Simulation summary

| Compound | Symmetry | System | Method | Remark | Result |
|---|---|---|---|---|---|
| Cr3Rh5 | Amm2 | - | PBEsol+DMFT | - | long-time d-shell moment in the paramagnet (maximum over sites) 1.849 μB; largest instantaneous d-electron local moment 2.783 μB; quasiparticle mass renormalization 2.346 |
| TaFeAs | Pnma | neutral tantalum monovacancy (V_Ta), 24-atom cell, from the pure elements | hybrid DFT (HSE06) | doubtful: it includes the strain energy of another functional's geometry | defect formation energy 1.69 eV |
| FeCo3Pd3(010) slab | Imm2 | 7.1 Å film | DFT (r2SCAN) | - | work function 4.46 eV |
| MgCrO4 | C2/m | N substituting for O (site 3 of 5), 1 in 32 | PBE0 | - | computed largest energy gap near the Fermi level 3.179 eV; computed occupied-unoccupied gap 3.179 eV; M_tot per cell 1 μB; maximum local spin moment 0.571 μB |